{"compound": "In4Be2SiGeN8", "space_group": "Amm2", "method": "hybrid DFT (HSE06)", "mean distance from Ge to its 4 nearest neighbours [Å]": 1.881}
{"compound": "Ba2SnGeO6", "space_group": "P21", "method": "DFT (r2SCAN)", "mean distance from Ge to its 4 nearest neighbours [Å]": 1.785, "mean distance from Sn to its 4 nearest neighbours [Å]": 2.004}
{"compound": "SnMg2GeN4", "space_group": "Pc", "method": "hybrid DFT (HSE06)", "mean distance from Ge to its 4 nearest neighbours [Å]": 1.864, "mean distance from Sn to its 4 nearest neighbours [Å]": 2.055}
{"compound": "Mg3Au2In2Ge2", "space_group": "Cm", "method": "DFT (PBEsol)", "mean distance from Ge to its 4 nearest neighbours [Å]": 2.668, "mean distance from In to its 4 nearest neighbours [Å]": 2.727}
{"compound": "Sn2Si3Ge", "space_group": "P2_1", "method": "DFT (PBEsol)", "mean distance from Ge to its 4 nearest neighbours [Å]": 2.594, "mean distance from Sn to its 4 nearest neighbours [Å]": 2.700}
{"compound": "Sn3GeP4", "space_group": "C2/m", "method": "r2SCAN+D3(BJ)", "mean distance from Ge to its 4 nearest neighbours [Å]": 2.445, "mean distance from Sn to its 4 nearest neighbours [Å]": 2.585}
{"compound": "Ge4Si9C", "space_group": "Cm", "method": "DFT (r2SCAN)", "mean distance from Ge to its 4 nearest neighbours [Å]": 2.392}
{"compound": "Ba2LiAg3In2Ge2", "space_group": "Pmm2", "method": "DFT (r2SCAN)", "mean distance from Ge to its 4 nearest neighbours [Å]": 2.716}
{"compound": "GeSeS", "space_group": "Pc", "method": "r2SCAN+D3(BJ)", "mean distance from Ge to its 4 nearest neighbours [Å]": 2.297}
{"compound": "Cd2Ge2P3As", "space_group": "C2", "method": "hybrid DFT (HSE06)", "mean distance from Ge to its 4 nearest neighbours [Å]": 2.361}
{"compound": "SiGe3C4", "space_group": "Amm2", "method": "DFT (r2SCAN)", "mean distance from Ge to its 4 nearest neighbours [Å]": 1.974}
{"compound": "LiSiGeAs3", "space_group": "Cc", "method": "DFT (r2SCAN)", "mean distance from Ge to its 4 nearest neighbours [Å]": 2.454, "mean distance from Si to its 4 nearest neighbours [Å]": 2.368}
{"compound": "CaZrSiGeO7", "space_group": "P1", "method": "DFT (r2SCAN)", "remark": "doubtful: two programs disagree under PBEsol", "mean distance from Ge to its 4 nearest neighbours [Å]": 1.754}
{"compound": "Cu4SiGeTe6", "space_group": "Cm", "method": "DFT (r2SCAN)", "mean distance from Ge to its 4 nearest neighbours [Å]": 2.671, "mean distance from Si to its 4 nearest neighbours [Å]": 2.577}
{"compound": "MgGe2O3", "space_group": "C2/m", "method": "DFT (r2SCAN)", "mean distance from Ge to its 4 nearest neighbours [Å]": 2.026}
{"compound": "PbGe3Si14C2", "space_group": "Pm", "method": "DFT (r2SCAN)", "mean distance from Ge to its 4 nearest neighbours [Å]": 2.323, "mean distance from Pb to its 4 nearest neighbours [Å]": 2.548}
{"compound": "Sn6SiGe3", "space_group": "Imm2", "method": "DFT (r2SCAN)", "mean distance from Ge to its 4 nearest neighbours [Å]": 2.606}
{"compound": "Si3GeS8", "space_group": "P1", "method": "r2SCAN+D3(BJ)", "mean distance from Ge to its 4 nearest neighbours [Å]": 2.222}
{"compound": "Ge3Sn3Si2", "space_group": "Cm", "method": "DFT (r2SCAN)", "mean distance from Ge to its 4 nearest neighbours [Å]": 2.587}
{"compound": "MgNa4SiGeSe6", "space_group": "P1", "method": "hybrid DFT (HSE06)", "mean distance from Ge to its 4 nearest neighbours [Å]": 2.366}
{"compound": "Mg3Au2In3Ge", "space_group": "Cm", "method": "DFT (PBEsol)", "mean distance from Ge to its 4 nearest neighbours [Å]": 2.725, "mean distance from In to its 4 nearest neighbours [Å]": 2.834}
{"compound": "Pd2SiGeSe6", "space_group": "Cm", "method": "r2SCAN+rVV10", "mean distance from Ge to its 4 nearest neighbours [Å]": 2.373, "mean distance from Si to its 4 nearest neighbours [Å]": 2.299}
{"compound": "Sc4SiGe3O14", "space_group": "P1", "method": "DFT (r2SCAN)", "mean distance from Ge to its 4 nearest neighbours [Å]": 1.745}